Simulation summary

Within ωB97M-V//r²SCAN+rVV10, the reaction Al(NH3)* + NH3(g) → Al(NH3)2* at a top Al atom (originally bonded to 5 F) on α-AlF3(11-20) (1.39 nm² cell) (remark: not checked against measurements; a state may be metastable) is found to have a reaction energy of the ligand's uptake of -1.36 eV.